wurtzite ZnO (P63mc), P on O's site; r2SCAN meta-GGA (remark: this charge state isn't settled); minimum P–Zn interatomic distance in charge state -1 2.18 angstrom; displacement of P from the lattice site in charge state -1 0.04 angstrom